Q: What does PBEsol give for TiCo7Ni (Imm2)?
A: The atomic volume is 10.7 Å³ per atom.

Task: estimate the rMS-RPBEl result for a Mo_{Si} center in TiSi2 (P3_212) (1 in 18).
Answer: density of states N(E) averaged over approximately E_F ± 0.4 eV 0.463 states/eV per atom

Q: What does r2SCAN give for ScHf2ZrN4 (P2/m)?
A: The a-axis lattice constant is 5.551 Å, the length of lattice vector b is 3.201 Å and the lattice parameter c is 5.557 Å.

Task: estimate the r2SCAN result for a Pt_{Ag} center in Ca2AgSi3 (Fmmm) (1 in 4).
Answer: a-axis lattice constant 8.261 Å, length of lattice vector b 8.630 Å, lattice parameter c 14.31 Å, average nearest-neighbor distance at the 3-coordinate dopant site 2.370 Å and relative change in volume per atom -0.975 %